According to optB88-vdW, SnPtS$_4$ [No. 12] has an effective mass of electrons of 0.42 mₑ.
At the PBE level, Sr$_3$HfTi$_2$O$_9$ [No. 123] (at 16 GPa) shows an effective mass of electrons of 0.60 mₑ.
According to mBJ, bismuth scandate [No. 161] (-1% isotropic strain within the (0001) plane) has an effective mass of electrons of 0.71 mₑ.
According to r²SCAN, Al$_2$TaSbO$_8$ [No. 3] has an effective mass of electrons of 0.81 mₑ.
According to LDA, Ga$_4$As$_3$P [No. 8] (-3% isotropic strain within the (001) plane) has an effective mass of electrons of 0.14 mₑ. Experimentally, GaP0.25As0.75 (alloy, F-43m) has an electron mass of 0.15 m_e (5.7e+18 carriers per cm³, 300 K, n-type, reflectivity and Faraday rotation).
According to PBEsol, Na$_4$LiF$_5$ [No. 139] has an effective mass of electrons of 0.62 mₑ.
According to r2SCAN+D3(BJ), InSbCl$_3$I$_3$ [No. 143] (fixed BiSbCl$_3$I$_3$ cell) (remark: doubtful) has an effective mass of electrons of 0.85 mₑ.
According to r²SCAN, Au$_3$TaS$_2$Te$_2$ [No. 35] (-2.4% isotropic strain within the (010) plane) has an effective mass of electrons of 0.26 mₑ.